DFT results

Q: What does ωB97M-V//ωB97X-D3(BJ) give for the gas-phase dissociative electron attachment e⁻ + BH(OtBu) → B(OtBu) + H⁻ (remark: not checked against measurements)?
A: The 0 K thermochemical limit for the reaction is 1.42 eV.

Task: estimate the r2SCAN ΔSCF on r2SCAN+rVV10 geometries result for a C atom (in C10H14IrO4; bonded to O and 2 C; C-O 1.25 Å, C-C 1.42 to 1.51 Å; one of 2 alike) of the adsorbed product of the step O-H* + Ir(acac)3 → O-Ir(acac)2* + Hacac on hydroxylated α-Al₂O₃ (0001) facet with bridge-bonded OH at a surface concentration of 15.3/nm² (surface coverage 0.73 nm⁻²) (remark: its lab check passed, but had no case like this; the product may have lower forms).
Answer: C 1s XPS binding energy referred to the vacuum level of the surface before adsorption and calibrated to a single measured peak 290.48 eV

Q: What does r2SCAN + spin-orbit coupling + Boltzmann transport with a constant relaxation time give for tetragonal LaRu₄B₄ in P4₂/n (geometry optimized at the r²SCAN level) (remark: the same calculation in r2SCAN missed its lab check on Hall coefficients for a constant mean free path)?
A: The weak-field ordinary Hall coefficient at 295 K with the magnetic field along the a axis is 10.1 ×10⁻¹⁰ m³/C, the weak-field ordinary Hall constant at 295 K for a c-axis field (positive if hole-like) is 2.07 ×10⁻¹⁰ m³/C and the 295 K ordinary Hall coeff. (low field, avg. over directions, − for electrons, + for holes) is 7.41 ×10⁻¹⁰ m³/C.

Q: What does PW6B95-D3(BJ)//ωB97X-D3(BJ) give for the gas-phase oxidative addition NbCp(CO)3 + Si2H6 → Nb(SiH3)2Cp(CO)3 (remark: the same calculation in ωB97M-V missed its lab check on transition metals' reaction enthalpies)?
A: The ΔH_rxn at 298 K is -120.1 kJ/mol.

Q: What does HISS give for substitutional F on the O site in amorphous Ga-Zn-O (Ga:Zn = 1:5) (on O site, pre-defect bond distances 1.87 Å to Ga and 2.02/2.03/2.12 Å to Zn) (remark: a learned potential made the glass; not checked against measurements; one site in one model)?
A: The incorporation energy of ½F₂ into the O vacancy (initial charge 0, final charge +1, Fermi energy at the CBM, negative if exothermic) is -4.57 eV and the incorporation energy of ½F₂ into the O vacancy (initial charge +2, final charge +1, Fermi energy at the CBM, negative if exothermic) is -5.13 eV.

Task: estimate the r2SCAN ΔSCF on r2SCAN+rVV10 geometries result for a C atom (in C5H8O2; bonded to O and 2 C, and to Si of the surface) of reacted acetylacetone (enol) (inserted into a surface Si-Si bond) on (NH₂ + H)/Si(100)-(2×1) (one pair per dimer, all NH₂ on one side of the row) (surface coverage 0.85 nm⁻²) (remark: other products may be lower).
Answer: C 1s XPS binding energy referred to the vacuum level of the surface before adsorption and calibrated to a single measured peak 290.25 eV

Task: estimate the r2SCAN + a Boltzmann size-effect model result for Ga in Cmcm ((111) top surface, current along [1-10], single crystal with fully diffuse surfaces) (remark: the lattice has imaginary phonons at 295 K in one or more functionals).
Answer: thin-film resistivity at 295 K and 5 nm thickness 19.9 μΩ·cm, thin-film resistivity at 295 K and 10 nm thickness 15.0 μΩ·cm and thin-film resistivity at 295 K and 20 nm thickness 12.6 μΩ·cm

Task: estimate the HSE06 on r2SCAN geometries result for the (0001) I1 intrinsic stacking fault in hexagonal aluminum nitride in P6₃mc (periodic images 47 Å apart).
Answer: computed BGN 0.051 eV, ΔEv relative to the perfect crystal 0.011 eV, conduction band minimum relative to that of the pristine bulk -0.041 eV and computed band gap of the perfect crystal 5.596 eV

Task: estimate the rev-vdW-DF2 on r2SCAN+rVV10 geometries result for Ag adatom on free-standing graphene with a H-passivated six-atom pore (one ring missing), one H on each of the 6 rim atoms (remark: the same calculation in r2SCAN+rVV10 missed its lab check).
Answer: E_bind at the most favourable binding site, free-atom reference, positive when bound 0.31 eV, energy at the penetration transition state, referenced to the free atom 1.01 eV, energy at the global minimum site vs. adatom on the pristine sheet -0.14 eV and saddle-point energy for permeation through the sheet, relative to an adatom on the pristine sheet 1.18 eV

Task: estimate the r2SCAN-D4//ωB97X-D3(BJ) result for the gas-phase ion-pair dissociation e⁻ + RuClBr → RuCl⁺ + Br⁻ + e⁻ (remark: not checked against measurements).
Answer: 0 K thermochemical limit for the reaction 8.42 eV

Task: estimate the r2SCAN+rVV10 result for Hf(NMe2)4 adsorbed on bare monoclinic HfO2(001) (undissociated, 0.95 molecules/nm²) (remark: partly dissociated, with a bond stretched by over 18%; the clean slab may have lower forms).
Answer: shortest bond length between an N atom of the adsorbate and an Hf atom of the surface 2.15 angstrom, shortest bond length between an Hf atom of the adsorbate and an O atom of the surface 2.17 angstrom, largest change in Hf-N bond length on adsorption 0.381 angstrom, largest change in C-N bond length on adsorption 0.043 angstrom and largest change in C-H bond length on adsorption -0.014 angstrom

Task: estimate the r²SCAN result for a Ga atom (with a share of the trapped electrons; neighbours O at 1.84, 1.92 and 1.92 Å; nearest metal Zn at 2.51 Å; 1.67 Å from the defect) at an O vacancy (charge 0; the missing O was bonded to 1 In, 2 Ga and 1 Zn; nearest metals Ga at 1.7 Å, Zn at 1.8 Å, In at 2.4 Å, Ga at 2.5 Å and Ga at 3.4 Å) in amorphous InGaZnO₄ with a low mass density of 5.53 g cm⁻³ (remark: a learned potential made the glass).
Answer: s-electron gain inside the atomic sphere vs. the same atom with no defect 0.09

Q: What does PBE0-D3(BJ)//ωB97X-D3(BJ) give for gaseous ReOF2 (name: difluorooxorhenium) (remark: not checked against measurements; a ground state's spin is unsure)?
A: The adiabatic ionization potential is 9.51 eV, the AEA is 1.62 eV and the vertical electron detachment energy of the anion is 2.56 eV.

Q: What does r2SCAN-D4//ωB97X-D3(BJ) give for the gas-phase dissociation CF3OH → CF3 + OH (parent molecule: trifluoromethanol) (remark: not checked against measurements)?
A: The dissociation energy at 0 K is 4.61 eV.

Task: estimate the HSE06 (relaxed in HSE06) + transition-state theory with r2SCAN prefactors result for an O vacancy in amorphous In-Ga-Zn oxide (In:Ga:Zn = 1:3:6) (154-atom sample no. 7) (remark: a learned potential made the glass; not checked against measurements).
Answer: log10 of the defect diffusion coefficient in cm²/s for charge state +2 at 100 °C -27.4, log10 of the defect diffusion coefficient in cm²/s for charge state +2 at 200 °C -22.0, log10 of the defect diffusion coefficient in cm²/s for charge state +2 at 300 °C -18.5 and log10 of the defect diffusion coefficient in cm²/s for charge state +2 at 400 °C -16.0

Task: estimate the rev-vdW-DF2 result for the sublimation 1/2 Cu2(C9H19N2O)2(s) → CuC9H19N2O(g) (C9H19N2O has SMILES CCOC(=NC(C)C)[N-]C(C)C) (P21/c molecular crystal with 2 formula units in the primitive unit cell) (remark: this method missed its lab check on differences between like compounds; probably too high, as the crystal has no thermal expansion or disorder; a very soft mode may overstate the entropy and pressure).
Answer: ΔS_subl (T = 298 K, P = 1 bar) 251 J/(mol K)

Q: What does HSE06 on r2SCAN geometries give for an O atom (bonded to 2 In, 1 Ga and 1 Zn; 2.88 Å from the defect) at an O vacancy holding one H (charge -1; as H on metal; the missing O was bonded to 1 Ga and 3 Zn; nearest metals Zn at 1.7 Å, Zn at 1.8 Å, Zn at 2.3 Å, Ga at 2.8 Å and In at 3.5 Å) in amorphous In-Ga-Zn oxide (In:Ga:Zn = 1:2:1) (remark: such values missed their lab check; a learned potential made the glass; metals trap two of the electrons, and in HSE06 such forms are almost never as stable as charge +1; the sign means little, as η is near 1)?
A: The nuclear quadrupole coupling constant C_Q of ¹⁷O is 2.57 MHz.

Task: estimate the r2SCAN (VASP) result for selenium on an arsenic site at an antiphase domain boundary lying on (110) in cubic gallium(III) arsenide in F-43m (translated along the interface relative to the ideal geometry, total charge +1) (remark: not checked against measurements).
Answer: ΔE_seg (site adjacent to the fault plane, nearest position, negative = segregation favored) 0.387 eV and E_seg at the most stable site near the fault, negative for binding -0.042 eV

Task: estimate the r2SCAN+rVV10//rev-vdW-DF2 result for the dissociation of adsorbed CF₃CO into adsorbed CF₂CO and F on Ru(0001) (remark: not checked against measurements).
Answer: ΔEr (each adsorbed species calculated separately) -0.59 eV

Task: estimate the r2SCAN+rVV10//rev-vdW-DF2 result for the reaction MoOF4(g) + 1/2 (CH3)2NNH2(g) → Mo(s) + CO(g) + 1/2 N2(g) + 4 HF(g) (remark: this method missed its lab check, putting depositions too far uphill).
Answer: reaction energy without zero-point or thermal corrections 3.44 eV, ΔG at 200 °C with each gas at 1 bar 0.52 eV, ΔG at 300 °C with each gas at 1 bar -0.04 eV and ΔG at 400 °C with each gas at 1 bar -0.60 eV

Task: estimate the r2SCAN with a full core hole result for an O atom (neighbours Ga at 1.90 Å (which has 5 O), Zn at 2.00 Å (4 O), In at 2.22 Å (5 O), In at 2.30 Å (5 O)) in a-InGaZnO (In:Ga:Zn = 5:1:3) (undefected host, quenched structure no. 3, broadening width 1 eV, energies corrected to reproduce the experimental peak in ZnO) (remark: such values missed their lab check; a learned potential made the glass).
Answer: rising-edge energy at 0.25 Mb in the O K-edge absorption spectrum 532.50 eV, centre of gravity of the oxygen K-edge X-ray absorption spectrum over 528–548 eV 538.19 eV, O K-edge NEXAFS peak position (1st of 2) 534.4 eV and energy of the 2nd of 2 maxima in the oxygen K-edge X-ray absorption spectrum 538.4 eV

Q: What does r2SCAN+rVV10 give for imidazole adsorbed on bare TiN(100) (coverage 0.86 per nm², intact)?
A: The E_def,surf is 0.09 eV, the distortion energy of the adsorbate, E_dist,ads is 0.03 eV, the adsorbate-surface interaction energy relative to the deformed fragments is -1.26 eV and the non-local dispersion part of the adsorption energy is -0.31 eV.

Task: estimate the detailed balance with unit sticking on rev-vdW-DF2 result for Ni(iPr-amd)2 adsorbed on Ni/Si-terminated NiSi(111) (iPr-amd: N,N'-diisopropylacetamidinate) (remark: this method missed its lab check on binding energies).
Answer: log10 of the desorption rate constant in s⁻¹ at 200 °C -15.7, log10 of the desorption rate constant in s⁻¹ at 300 °C -9.2 and log10 of the desorption rate constant in s⁻¹ at 400 °C -4.6

Task: estimate the r2SCAN+rVV10 result for the reaction N-H* + HfCl4 → N-HfCl3* + HCl at a full inhibitor layer of acetylacetone (enol) (bound by Hacac + NH2* → C5H7O2* + NH3; 3.4 per nm²), less one molecule per cell, on amorphous Si₃N₄ film surface with NH₂ and NH site densities of 4.3 and 4.3 nm⁻², respectively (supercell area of 1.16 nm²) (remark: not checked against measurements; its edge-sharing tetrahedra may be unusually reactive; one patch of a glass that a learned potential made; the separated products may be too high; the slab has a lower form).
Answer: overall reaction energy, separated reactants to separated products 0.56 eV